Calculated properties

ωB97X-D3(BJ) predicts that the transition state of the gas-phase oxidative addition Rh(acac)(cod) + CH3CH2I → Rh(C2H5)(acac)(cod)I (singlet path; acac: acetylacetonate, cod: 1,5-cyclooctadiene) has a length of the C-I bond being cleaved of 2.51 angstrom, a Mayer bond order (MBO) of the C–I bond being broken of 0.58, a forming Rh–C bond length of 2.57 angstrom, a Mayer bond order of the forming Rh-C bond of 0.39, a forming Rh–I bond length of 2.64 angstrom and a Mayer bond order of the forming Rh-I bond of 0.69.

ωB97X-D3(BJ) predicts that the gas-phase oxidative addition IrH(CO)3 + CH3CH2I → IrH(C2H5)I(CO)3 has a product C-I distance for the bond that was broken of 3.42 angstrom, a Mayer's bond order for the ruptured carbon-iodine bond in the reaction product of 0.03, an Ir–C internuclear separation for the product's new bond of 2.16 angstrom, a Mayer bond order of the product's new iridium–carbon bond of 0.77, an Ir–I internuclear separation for the product's new bond of 2.71 angstrom and a Mayer bond order of the product's new iridium–iodine bond of 0.61.

ωB97X-D3(BJ) predicts that the reactant complex of the gas-phase oxidative addition Ir(Me-amd)(CO) + CH3CH2I → Ir(Me-amd)(C2H5)I(CO) (singlet; Me-amd: N,N'-dimethylacetamidinate) has a C-I bond length (bond that breaks during the reaction) of 2.14 angstrom, a C–I Mayer BO (bond cleaved in the reaction) of 0.99, an Ir-C internuclear distance for the bond formed in going from reactants to products of 3.63 angstrom, a bond order (Mayer) of the Ir–C bond formed on going from reactants to products of 0.02, an Ir-I internuclear distance for the bond formed in going from reactants to products of 2.56 angstrom and a bond order (Mayer) of the Ir–I bond formed on going from reactants to products of 0.65.